{"compound": "gaseous AlClBr", "system": "name: bromochloroaluminium", "method": "binary-encounter-Bethe (BEB) theory on G0W0 levels//ωB97X-D3(BJ)", "remark": "this method missed its lab check", "maximum total EI cross section [Å²]": 10.9}
{"compound": "HfO₂(001) (monoclinic, fluorinated, bridging F: 7.6 nm⁻²)", "system": "F atom (bonded to C; one of 2 alike) of intact adsorbed CHF3, surface coverage 0.95 nm⁻²", "method": "HSE06 ΔSCF on r2SCAN+rVV10 geometries", "remark": "its lab check passed, but had no case like this; one of several forms of this termination; the surface is metastable, as it has a lower form", "binding energy E_b of the fluorine 1s level with respect to the vacuum level of the surface without adsorbates (calibrated to one measured line) [eV]": 694.33}